HfO2/SiO2 (IL)/Si(110), O atom (bonded to 2 Si at 1.57 to 1.59 Å with an angle of 161°; 2.3 Å from the defect's centre; 0.2 Å into the amorphous HfO2 from the SiO2/HfO2 interface nearest the channel's lower face) at interstitial H (charge -1; 0.3 Å into the amorphous HfO2 from the SiO2/HfO2 interface nearest the channel's lower face) in a stack | PBEsol ΔSCF on HSE06 geometries (remark: atoms' shifts narrowly missed their lab check; one small model of the interface) | change in the same atom's O 1s binding energy on introducing the defect: -0.81 eV | O 1s core-level shift in the initial-state approximation, with respect to the same atom in the absence of the defect: -0.91 eV | O 1s ΔBE, final-state part (with defect minus without, same atom): 0.10 eV
amorphous 3:1:1 indium-gallium-zinc oxide, O atom (of a hydroxyl; neighbours Zn at 1.96 Å (which has 4 O), Zn at 2.06 Å (4 O), In at 2.22 Å (6 O); H at 0.984 Å; 0.98 Å from the defect) at interstitial H (charge +1; as a hydroxyl; nearest metals Zn at 2.4 Å, Zn at 2.4 Å, In at 2.7 Å, In at 2.9 Å and Ga at 3.0 Å) | r2SCAN ΔSCF (remark: a learned potential made the glass; without the cell's charged background, about 0.2 eV higher per unit of positive charge) | XPS chemical shift ΔEb of the O 1s level relative to its mean in the defect-free film: 1.54 eV
clean CoSi2(111) surface with Si–Co–Si trilayer termination, O atom (bonded to W, and to Si of the surface) of intact adsorbed WOCl4, coverage 0.91 per nm² | RPBE ΔSCF on r2SCAN+rVV10 geometries (remark: not checked against measurements; partly dissociated, with a bond stretched by over 18%; at best metastable, as a reacted form is lower) | O 1s BE shift (after adding the work function of the surface without adsorbates, reference: O attached to W in WOCl4 vapor): -2.76 eV
amorphous InGaZnO4 with an amorphous SiO2 overlayer (model #2), O atom (bonded to 2 Zn at 1.88 Å and 1 In at 2.09 Å; 2.9 Å from the defect's centre; 1.2 Å into the amorphous InGaZnO4 from the interface) at an O vacancy with added H (charge +1; 0.1 Å into the amorphous SiO2 from the interface) in a stack | r2SCAN ΔSCF on HSE06 geometries (remark: atoms' shifts narrowly missed their lab check; one small model of the interface; includes a wider rearrangement of the stack) | ΔBE(O 1s) vs. the interior mean of defect-free amorphous InGaZnO4: -0.23 eV
Si0.75Ge0.25(001) channel strained to Si with HfO2/SiO2 as gate dielectric, O atom (bonded to 2 Si at 1.61 to 1.63 Å with an angle of 143°; 4.8 Å from the defect's centre; 1.1 Å into the amorphous SiO2 from the Si0.75Ge0.25/SiO2 interface at the channel's upper face) at a Si vacancy with added 3 H (charge 0; spin moment 1 μB; 2.9 Å into the Si0.75Ge0.25 from the Si0.75Ge0.25/SiO2 interface at the channel's upper face) in a stack | PBEsol ΔSCF on HSE06 geometries (remark: atoms' shifts narrowly missed their lab check; one small model of the interface; the alloy is an ordered stand-in; the mean of any spin-split line) | change in the same atom's O 1s binding energy on introducing the defect: 0.01 eV
HfO2 on Si(001), O atom (bonded to 3 Hf at 1.98 to 2.27 Å; 3.7 Å from the defect's centre; 2.1 Å into the amorphous HfO2 from the interface) at an O vacancy (charge +2; 2.7 Å into the amorphous HfO2 from the interface) in a stack | HSE06 ΔSCF (remark: atoms' shifts narrowly missed their lab check; one small model of the interface; includes a wider rearrangement of the stack; atoms move off their sites) | ΔBE(O 1s) vs. the interior mean of defect-free amorphous HfO2: 0.34 eV
unfunctionalized (0001) face of hexagonal La2O3, surface O atom (bonded to 4 La; 1.3 Å below the adsorbate-free surface's top heavy atom; one of 2 alike) beside reacted Si2Cl6 (split into Cl4Si2 (on La and O) and 2 × Cl (on La)), coverage 0.83 per nm² | PBEsol ΔSCF on r2SCAN+rVV10 geometries (remark: its lab check passed, but had no case like this; the substrate's O line converged slowly; other products may be lower; a little less sure, as it converged slowly) | XPS chemical shift of O 1s from the substrate component: -0.21 eV
a-Al2O3-coated a-SiO2, O atom (bonded to 3 Al at 1.74 to 1.95 Å; 2.7 Å from the defect's centre; 3.2 Å into the amorphous Al2O3 from the interface) at an O vacancy with added 2 H (charge 0; 0.8 Å into the amorphous Al2O3 from the interface) in a stack | HSE06 ΔSCF (remark: atoms' shifts narrowly missed their lab check; one small model of the interface) | change in the same atom's O 1s binding energy on introducing the defect: 0.22 eV
amorphous Al2O3 on amorphous InGaZn4O7, O atom (bonded to 2 Zn at 1.89 to 1.96 Å and 1 In at 2.01 Å; 4.7 Å from the defect's centre; 6.3 Å into the amorphous InGaZn4O7 from the interface) at N on O's site with added H (charge 0; 6.8 Å into the amorphous InGaZn4O7 from the interface) in a stack | r2SCAN ΔSCF on HSE06 geometries (remark: atoms' shifts narrowly missed their lab check; one small model of the interface; includes a wider rearrangement of the stack) | ΔBE(O 1s) vs. the interior mean of defect-free amorphous InGaZn4O7: -0.50 eV
amorphous Si3N4 surface with F and NH densities of 4.3 and 4.3 nm⁻², respectively, O atom (in C2H3O2; bonded to C, and to Si of the surface) of reacted acetic acid (split into C2H3O2 (on Si) and H (on N)), coverage 0.86 per nm² | r2SCAN ΔSCF on r2SCAN+rVV10 geometries (remark: not checked against measurements; one small patch, and a learned potential made the glass; the surface is metastable, as it has a lower form; other products may be lower) | O 1s XPS chemical shift referenced to the O atom bonded to C in the free AcOH molecule: -0.60 eV | initial-state term of ΔEB(O 1s) relative to O attached to C in AcOH gas: 1.07 eV | O 1s core-level shift minus its initial-state part, relative to O bonded to C in gas-phase AcOH: -1.67 eV
pristine RuAl(110), O atom (bonded to C, and to Ru of the surface; one of 2 alike) of intact adsorbed dicobalt hexacarbonyl tert-butylacetylene, coverage 1.00 per nm² | r2SCAN ΔSCF on r2SCAN+rVV10 geometries (remark: not checked against measurements; partly dissociated, with a bond stretched by over 18%; at best metastable, as a reacted form is lower) | ΔEB(O 1s) + Φ(adsorbate-free surface), relative to gaseous Co2(CO)6(HC≡CtBu), O bonded to C: -3.99 eV | initial-state part of the O 1s shift (relative to O bonded to C in gaseous CCTBA, after adding the adsorbate-free surface's work function): -1.03 eV | final-state (screening) part of the O 1s shift (relative to O bonded to C in gaseous CCTBA, after adding the adsorbate-free surface's work function): -2.96 eV
(001)Si/Si4O5N2 structure, O atom (bonded to 2 Si at 1.61 to 1.64 Å with an angle of 152°; 3.4 Å from the defect's centre; 0.6 Å into the amorphous Si4O5N2 from the interface) at an O vacancy with added H (charge +1; 0.1 Å into the Si from the interface) in a stack | PBEsol ΔSCF on HSE06 geometries (remark: atoms' shifts narrowly missed their lab check; one small model of the interface) | change in the same atom's O 1s binding energy on introducing the defect: 0.58 eV | O 1s core-level shift in the initial-state approximation, with respect to the same atom in the absence of the defect: 0.65 eV | O 1s ΔBE, final-state part (with defect minus without, same atom): -0.07 eV
amorphous 1:4:1 indium-gallium-zinc oxide, O atom (neighbours Ga at 1.95 Å (which has 5 O), Ga at 2.10 Å (5 O), In at 2.14 Å (5 O), In at 2.17 Å (6 O); 2.45 Å from the defect) at an O vacancy (charge 0; the missing O was bonded to 1 In, 2 Ga and 1 Zn; nearest metals Ga at 1.5 Å, Zn at 1.7 Å, Ga at 2.3 Å, In at 2.3 Å and Ga at 3.5 Å) | HSE06 ΔSCF on r2SCAN geometries (remark: not checked against measurements; a learned potential made the glass) | XPS chemical shift ΔEb of the O 1s level relative to its mean in the defect-free film: 0.28 eV
SiO2 on Si3N4, O atom (bonded to 3 Si at 1.74 to 1.96 Å; 4.2 Å from the defect's centre; 1.8 Å into the amorphous SiO2 from the interface) at an O vacancy (charge +2; 5.1 Å into the amorphous SiO2 from the interface) in a stack | PBEsol ΔSCF on HSE06 geometries (remark: atoms' shifts narrowly missed their lab check; one small model of the interface; a final state kept from drawing electrons into an empty level) | change in the same atom's O 1s binding energy on introducing the defect: 2.71 eV | O 1s core-level shift in the initial-state approximation, with respect to the same atom in the absence of the defect: 3.22 eV | O 1s ΔBE, final-state part (with defect minus without, same atom): -0.51 eV
In2O3 in the amorphous phase, O atom (neighbours In at 2.07 Å (which has 4 O), In at 2.14 Å (5 O), In at 2.19 Å (6 O), In at 2.25 Å (5 O); 2.76 Å from the defect) at interstitial H (charge -1; as H on metal; nearest metals In at 1.9 Å, In at 2.8 Å, In at 2.8 Å, In at 3.1 Å and In at 3.5 Å) | LAK ΔSCF on r2SCAN geometries (remark: not checked against measurements; a learned potential made the glass; usually not the lowest form at this charge; without the cell's charged background, about 0.2 eV higher per unit of positive charge) | XPS chemical shift ΔEb of the O 1s level relative to its mean in the defect-free film: 0.35 eV
amorphous ternary oxide containing indium and gallium in a mole ratio of 1 to 1, O atom (neighbours Ga at 1.85 Å (which has 4 O), In at 2.00 Å (5 O), In at 2.03 Å (5 O); 2.68 Å from the defect) at an O vacancy holding one H (charge +1; as H on metal; the missing O was bonded to 3 In and 1 Ga; nearest metals Ga at 1.9 Å, In at 2.3 Å, In at 2.6 Å, In at 2.7 Å and Ga at 3.6 Å) | HSE06 ΔSCF on r2SCAN geometries (remark: not checked against measurements; a learned potential made the glass; without the cell's charged background, about 0.2 eV higher per unit of positive charge) | XPS chemical shift ΔEb of the O 1s level relative to its mean in the defect-free film: 0.43 eV